When an O atom (bonded to 1 In, 1 Ga and 1 Zn; 3.24 Å from the defect) at interstitial H (charge -1; as H on metal; nearest metals Zn at 1.7 Å, In at 2.0 Å, Zn at 2.1 Å, Ga at 2.7 Å and Ga at 3.4 Å) in non-crystalline InGaZnO4 formed by cooling at 270 kelvin per picosecond is calculated with r²SCAN (remark: not checked against measurements; a learned potential made the glass; usually not the lowest form at this charge; without the cell's charged background, about 0.2 eV higher per unit of positive charge; with the core hole its sign may differ), the initial-state chemical shift of the O 1s binding energy from its mean in the defect-free film is -0.53 eV and the initial-state oxygen 1s core-electron binding energy minus that of the same atom without the defect is -0.23 eV.
When an O atom (bonded to 1 Ga and 3 Zn; to 1 Ga and 2 Zn without the defect; 3.78 Å from the defect) at an O vacancy holding one H (charge -1; as H on metal; the missing O was bonded to 2 Ga and 1 Zn; nearest metals Ga at 1.8 Å, Zn at 2.0 Å, Ga at 2.4 Å, Zn at 2.5 Å and Zn at 3.1 Å) in amorphous In-Ga-Zn oxide (In:Ga:Zn = 1:3:6) is calculated with r²SCAN (remark: not checked against measurements; a learned potential made the glass; it may ionize in a larger cell; metals trap two of the electrons, and in HSE06 such forms are almost never as stable as charge +1; without the cell's charged background, about 0.2 eV higher per unit of positive charge; with the core hole its sign may differ), the initial-state chemical shift of the O 1s binding energy from its mean in the defect-free film is -0.05 eV and the initial-state oxygen 1s core-electron binding energy minus that of the same atom without the defect is 0.07 eV.